{"formula": "Ta₂Al₂ScAuBa₆O₁₈", "sg": "Immm, #71", "xc": "DFT-HSE06", "computed energy band gap [eV]": 2.4}
{"formula": "NiSi₂O₅", "sg": "P2/c, #13", "xc": "r2SCAN+U", "atomic volume [Å³/atom]": 12}